Simulation summary

Formula, Symmetry, System, Method, Remark, Result
ZnCdMg2Te4, R3m, "(11-20) facet, 4.5 Å thick film", optB88-vdW, -, electron affinity 3.12 eV
Al3Cu2NiHf2Sc, Amm2, -, DFT-r2SCAN, -, density of states within about 0.2 eV of the Fermi level 0.552 states/eV per atom
Pd3AuP8, R-3, "neutral P vacancy (next to 1 Au, 1 P and 2 Pd), 24-atom cell", vdW-DF-C09, -, density of states within about 0.4 eV of the Fermi level 0.308 states/eV per atom
AlTlPo2, I4/mcm, -, DFT-HSE06, -, volume 33.7 Å³ per atom
PtSnTaS6, -, "neutral V_S (next to 1 Ta) in a sheet, 27 atoms per supercell, pure elements as reference", DFT-r2SCAN, doubtful: it includes the strain energy of another functional's geometry, defect formation energy 1.66 eV
Ti3Ta2Ru4Co, P4mm, "(110) surface, 4.3 Å film", DFT (LDA), doubtful: it includes the strain energy of another functional's geometry, surface energy 2.65 J/m²
M-type TaGdO4, C2/c, "Se_Ta, site fraction 1/4", DSH, doubtful, computed widest gap near the Fermi level 3.137 eV
CoPrGe, P4/nmm, -, DFT-PBEsol, "doubtful: the cells may be in different spin or electronic states, so their differences needn't come from the stated change", net moment 0.78 μB per atom
Ge2C, I-4m2, "(100) facet, 7.0 Å thick film", DFT-PBEsol, -, density of states within about 0.2 eV of the Fermi level 0.162 states/eV per atom
Hf8C3N2, C2/m, "B_C (site 2 of 2), site fraction 1/6", PET-OMat-S (machine-learned potential), -, substitution energy 1.07 eV
periclase (MgO), -, -, ωB97X, -, median energy of the optical transitions 18.97 eV
fluorite-type Sn2Pt, -, "Re replacing Sn, 1 in every 16 substituted", DFT-PBEsol, -, density of states within about 0.4 eV of the Fermi level 0.457 states/eV per atom; spin polarisation near the Fermi level 0.38 %; net spin moment of the cell 1.119 μB; largest spin moment on one atom 0.749 μB
Mn5Si3-type Y5Si3, -, -, DFT-r2SCAN, -, density of states within about 0.4 eV of the Fermi level 0.563 states/eV per atom
PtSnS2Te2, P3m1, "Cl_S (site 1 of 2), site fraction 1/8", HSE06+D3(BJ), -, substitution energy 0.08 eV
WPt14Pd, P4/mmm, "neutral Pt vacancy (site 5 of 5), 32-atom cell", r²SCAN+SOC, -, density of states within about 0.4 eV of the Fermi level 1.061 states/eV per atom
AlCu3Ti2, P63/mmc, -, MACE-MPA-0 (machine-learned potential), -, energy of formation -0.21 eV per atom
La2Au3Cu, Pmm2, "neutral La-on-Au antisite (next to 3 Au), 24-atom cell", DFT-PBEsol, -, density of states within about 0.4 eV of the Fermi level 0.727 states/eV per atom
Rb2AuCl, R-3m, "Br substituting for Cl, 1 in 7", DFT-HSE06, -, computed widest gap near the Fermi level 3.152 eV; computed gap between filled and empty levels 3.152 eV
Ba2CuZnO4 (barium copper zinc oxide), "P4/mmm, no. 123", "B-for-Zn substitution, 1 in every 4 substituted", DFT-PBEsol, -, density of states within about 0.4 eV of the Fermi level 0.130 states/eV per atom
NbTi2CrN4, R3m, -, PBEsol+DMFT, -, largest lasting moment of a d shell in the paramagnet 2.406 μB; largest instantaneous moment of a d shell 2.753 μB
Ti2CoPd, P4/mmm, "(110) surface, 7.9 Å film", r²SCAN+rVV10, doubtful, surface energy 2.20 J/m²
FeMnBaAs2, I-4m2, "Cu_Mn, site fraction 1/5", PBEsol+DMFT, -, largest lasting moment of a d shell in the paramagnet 3.452 μB; largest instantaneous moment of a d shell 3.639 μB
Ca2TaPt3Si4, P-4m2, "neutral Si vacancy (site 1 of 3), 40-atom cell, from the pure elements", DFT (LDA), doubtful: it includes the strain energy of another functional's geometry, defect formation energy 1.82 eV
BiIrSe, P21/c, -, PET-MAD-S 1.6 (machine-learned potential), -, energy of formation -0.30 eV per atom
Ti3SiC, Pnma, "(001) surface, 11.8 Å film", r²SCAN+D3(BJ)-ATM, -, work function 4.03 eV
Zn2AuPt5, Pbam, "neutral V_Au, supercell of 32 atoms", DFT-PBEsol, -, density of states within about 0.4 eV of the Fermi level 0.763 states/eV per atom
orthorhombic SiS2, Ibam, "Pb_Si, with 6.25% lead", mBJ, -, computed widest gap near the Fermi level 2.211 eV; computed gap between filled and empty levels 2.211 eV
TaNbMo4P6, P-6m2, "neutral Mo-on-Nb antisite, 48-atom cell, from the pure elements", DFT-r2SCAN, -, defect formation energy 0.69 eV
B2 TiRu, Pm-3m, "Au substituting for Ru, 1 in 16", DFT-r2SCAN, -, density of states within about 0.4 eV of the Fermi level 0.400 states/eV per atom
SrAl2Ge2O8, P-3, "N substituting for O (2-fold site), 1 in 24", DFT-HSE06, doubtful, computed widest gap near the Fermi level 2.173 eV
Pt3SrSi2, P63/mmc, "Ir_Pt (7-fold site), site fraction 1/18", DFT-PBEsol, -, substitution energy 0.48 eV
Cu2Sb-type AlMnGe, P4/nmm, "(100) facet, 9.6 Å thick film", PET-OMat-S (machine-learned potential), -, surface energy 1.34 J/m²